First-principles data

Formula & Case & Method & Remark & Result \\
\hline
amorphous In-Ga-Zn-O (In:Ga:Zn = 4:1:1) & Ga atom (bonded to 5 O; 3.93 Å from the defect) at interstitial H (charge -1; as a hydroxyl; nearest metals In at 2.4 Å, In at 2.5 Å, In at 2.8 Å, In at 2.9 Å and In at 2.9 Å) & LAK on r2SCAN geometries & such values missed their lab check; a learned potential made the glass; it may ionize in a larger cell; metals trap two of the electrons, and in HSE06 such forms are almost never as stable as charge +1; includes a lasting rearrangement of the glass; the sign means little, as η is near 1 & C_Q(⁷¹Ga) -16.3 MHz \\
SiMe4 adsorbed on Si(111), with one CH3 on each top Si atom & coverage 0.87 per nm², intact & rev-vdW-DF2//r2SCAN+rVV10 & not checked against measurements & E_slab+ads − E_slab − E_ads,free -0.27 eV \\